Q: What does QSGW give for Ga6PAs5 (space group C2, No. 5)?
A: The computed energy gap is 1.86 eV.

Q: What does DFT-PBEsol give for TiRuPt2Si5 (space group P3m1, No. 156) (-1.5% uniaxial strain along [0001])?
A: The DOS near EF (about ±0.2 eV) is 0.372 states/eV per atom, the strain-induced change in total energy is 1.937 meV/atom and the uniaxial stress σ (positive in tension) is -2.236 GPa.

Q: What does PET-OMat-S+D3(BJ) (machine-learned potential) give for NaNbO3 (sodium metaniobate) (space group Pm-3m, No. 221) (at 2 GPa)?
A: The lowest Γ-point phonon frequency excluding acoustic modes (imaginary reported as negative) is -157.9 1/cm.

Q: What does EV93 give for Ru3Ni2Cu (space group P4mm, No. 99) (-2.25% biaxial strain in the (001) plane)?
A: The DOS near EF (about ±0.2 eV) is 1.242 states/eV per atom.

Experiment gives ZnO (P63mc) a = 3.25, c = 5.2 Å and a density of 5.6 g/cm³ (zincite).
Q: What does DFT-HSE06 give for wurtzite zinc monoxide (space group P63mc, No. 186)?
A: The unit-cell edge length a is 3.258 Å, the c lattice constant is 5.236 Å, the ρ is 5.614 g/cc, the mean nearest-neighbour distance is 1.983 Å, the minimum first-shell coordination distance d_min of O is 1.983 Å and the longest O–X distance (X = first-shell neighbor) is 1.992 Å.

Task: estimate the PBEsol+DMFT result for Ba6Pd5O15 (space group R32, No. 155).
Answer: largest persistent d-electron local moment in the paramagnet 1.664 μ_B and largest instantaneous d-electron local moment 1.748 μ_B

Q: What does PET-OMat-S (machine-learned potential) give for Cr4Mo3 (space group C2/m, No. 12)?
A: The incompressibility is 228 GPa.

Q: What does TASK give for Hf4Fe3Rh (space group P4/mmm, No. 123)?
A: The net magnetization is 0.37 μ_B/atom.